* NH₃(ads) → NH₂(ads) + H(ads) on acetylacetonate-covered Ru(0001) (1.9 ligands/nm²), 1.59 nm² cell, acac: acetylacetonate: harmonic transition-state theory on r²SCAN+rVV10//rev-vdW-DF2 (remark: the same calculation in rev-vdW-DF2 missed its lab check on clean surfaces' barriers; the barrier may be too high, as the path starts above the reactants' lowest state) log10 k_fwd (s⁻¹) at 200 °C -2.9, log10 k_fwd (s⁻¹) at 300 °C 0.1, log10 k_fwd (s⁻¹) at 400 °C 2.2, lg(k_rev/s⁻¹) at 300 °C, site-normalised, unit coverages 1.0
* *MoO₂Cl₂ + *H → *MoO₂Cl + *HCl on Mo(110): harmonic transition-state theory on rev-vdW-DF2 (remark: this method missed its lab check on barriers; probably too high; only an estimate, as no saddle converged) log10 k_fwd (s⁻¹ per site, unit coverages) at 200 °C -11.3, log10 k_fwd (s⁻¹ per site, unit coverages) at 300 °C -6.7, log10 k_fwd (s⁻¹ per site, unit coverages) at 400 °C -3.4, lg(k_rev/s⁻¹) at 300 °C, site-normalised, unit coverages 10.2